{"compound": "intermetallic Cr8Rh", "space_group": "I4/mmm, No. 139", "system": "(301) surface", "method": "r²SCAN", "work function [eV]": 4.66}
{"compound": "Gd3ScO6 (gadolinium scandium oxide)", "space_group": "Ia-3, No. 206", "method": "r²SCAN", "bulk modulus [GPa]": 146}
{"compound": "ErNi4P2 (erbium nickel phosphide)", "space_group": "P4_2/mnm, No. 136", "method": "r²SCAN", "resistivity at 300 K of a square wire 8 nm wide in r2SCAN, with any correction for spin-orbit coupling [μΩ cm]": 49.0, "Drude lifetime of the electrons at 300 K in r2SCAN, with any correction for spin-orbit coupling [fs]": 14.5, "phonon-limited resistivity at 77 K by Ziman's formula in r2SCAN, with any correction for spin-orbit coupling [μΩ cm]": 5.81, "plasma energy in r2SCAN, with any correction for spin-orbit coupling [eV]": 2.66, "rise of the phonon-limited resistivity with temperature at 300 K in r2SCAN, with any correction for spin-orbit coupling [% per K]": 0.383, "ratio of the highest to the lowest resistivity by direction": 1.56}
{"compound": "RbBrO3", "space_group": "R3m, No. 160", "method": "HSE06", "calculated band gap [eV]": 5.40}
{"compound": "intermetallic Nb2Fe3Co", "space_group": "P6_3/mmc, No. 194", "method": "r²SCAN, for the best-conducting or the mean polarisation", "remark": "above a zero of ε1 at 0.92 eV that is too damped to count", "energy of the lowest plasmon for the best-conducting or the mean polarisation [eV]": 19.73}
{"compound": "pretulite (ScPO4)", "method": "r²SCAN", "shear modulus [GPa]": 88, "Young's modulus [GPa]": 226}
{"compound": "Cu6CrO8", "space_group": "Fm-3m", "method": "r²SCAN+U", "magnetic moment [μB per atom]": 0.00}
{"compound": "NaCd2InTe4 (sodium cadmium indium telluride)", "space_group": "I-42m, No. 121", "method": "a model fitted to full electron-phonon transport (PBEsol, on bands fitted to HSE06's, with spin-orbit coupling)", "peak power factor with electrons [μW/(cm K²)]": 7.2}
{"compound": "ilmenite-type TiNiO3", "method": "Boltzmann equation in r²SCAN+U", "remark": "without scattering by spins", "ratio of the best direction's lattice thermal conductivity to the worst's at 300 K by the Boltzmann equation in r2SCAN+U": 1.05, "lattice thermal conductivity in its worst direction at 300 K by the Boltzmann equation in r2SCAN+U [W/(m K)]": 12.00, "mean lattice thermal conductivity at 300 K by the Boltzmann equation in r2SCAN+U [W/(m K)]": 12.19, "mean lattice thermal conductivity in r2SCAN+U at 300 K in grains of 20 nm [W/(m K)]": 4.3}
{"compound": "InGeTe", "space_group": "R-3m, No. 166", "system": "temperature: 300, grain: 1", "method": "Boltzmann equation in r²SCAN+rVV10", "mean width of the phonons, as a share of their frequency, at 300 K by the Boltzmann equation in r2SCAN [%]": 0.55, "share of the lattice thermal conductivity that is tunnelling between modes at 300 K by the Boltzmann equation in r2SCAN [%]": 0.30}
{"compound": "CaVO2 (calcium vanadium oxide)", "space_group": "R-3m, No. 166", "system": "bands: r2scan, kelvin: 600", "method": "r²SCAN+DMFT on the frontier bands at 600 K", "instantaneous local moment along one axis by DMFT on the frontier bands [μB]": 2.97}
{"compound": "CuMg2GaSe4 (copper magnesium gallium selenide)", "space_group": "I-4, No. 82", "method": "r²SCAN+rVV10", "density [g/cm³]": 4.36, "energy above competing phases [meV/atom]": 38, "cohesive energy [eV/atom]": 3.68}
{"compound": "LiCuIn2Te4 (lithium copper indium telluride)", "space_group": "I-4, No. 82", "method": "HSE06+D3", "calculated band gap [eV]": 1.79}
{"compound": "Hf3GeC", "space_group": "Cmcm", "system": "(011) surface", "method": "r²SCAN", "work function [eV]": 3.75}
{"compound": "MnCoP2 (manganese cobalt phosphide)", "space_group": "Pmc2_1, No. 26", "method": "r²SCAN", "shear modulus [GPa]": 127, "Young's modulus [GPa]": 302}
{"compound": "PrGeO", "space_group": "R-3m, No. 166", "method": "HSE06", "remark": "4f levels left out", "calculated least direct gap [eV]": 1.36, "calculated band gap with spin-orbit coupling [eV]": 0.99}
{"compound": "Cu2BaGeS4", "space_group": "P3_121, No. 152", "method": "perturbation theory (r²SCAN)", "electronic permittivity, as AMSET was given it": 7.0}
{"compound": "SnHgAg2Se3S", "space_group": "Cm, No. 8", "method": "r²SCAN", "electron-phonon coupling λ with 0.1 holes per atom in r2SCAN": 0.39, "logarithmic mean energy of the phonons that couple with 0.1 holes per atom in r2SCAN [meV]": 6.0, "superconducting temperature by anisotropic theory with 0.1 holes per atom in r2SCAN [K]": 0.2, "superconducting temperature with 0.1 holes per atom in r2SCAN [K]": 0.2}
{"compound": "La2MgMnO6", "space_group": "R-3", "method": "HSE06", "highest vibration at Γ, without the longitudinal shift, in HSE06 [cm⁻¹]": 735, "strength of the strongest infrared line in HSE06 [km/mol per formula unit]": 2123, "strength per volume of all the infrared lines in HSE06 [km/mol per Å³]": 81.39, "share of the strongest infrared line in the strength of all, in HSE06 [%]": 23, "frequency of the strongest infrared line in HSE06 [cm⁻¹]": 376}
{"compound": "intermetallic YRhIn5", "space_group": "P4/mmm, No. 123", "method": "r²SCAN", "calculated band gap [eV]": 0.00}
{"compound": "CuMnVO4", "space_group": "Cmcm", "system": "element: Mn", "method": "r²SCAN+U+V (U and V by linear response)", "largest moment of an atom by r2SCAN+U+V [μB]": 4.28}
{"compound": "intermetallic Y2Pd2Al", "space_group": "C2/c, No. 15", "method": "r²SCAN", "shear modulus [GPa]": 32, "Young's modulus [GPa]": 87}
{"compound": "Tl2ThTe3 (thallium thorium telluride)", "space_group": "C2/m, No. 12", "method": "AMSET without the carriers' screening of phonons (r²SCAN's bands fitted to HSE06's, with spin-orbit coupling)", "mobility of electrons at 600 K by AMSET [cm²/(V s)]": 3, "peak power factor with electrons at 600 K by AMSET [μW/(cm K²)]": 5.1, "Seebeck coefficient with 10¹⁹ electrons per cm³ at 600 K by AMSET [μV/K]": -506, "peak figure of merit with electrons at 600 K for an assumed lattice": 0.28, "mobility of electrons at 600 K by AMSET along the second-best axis [cm²/(V s)]": 3, "rate at which polar phonons scatter electrons in the pure crystal at 600 K [per ps]": 400.7}
{"compound": "Ta5Ga3", "space_group": "I4/mcm", "method": "r²SCAN", "magnetic moment [μB per atom]": 0.00}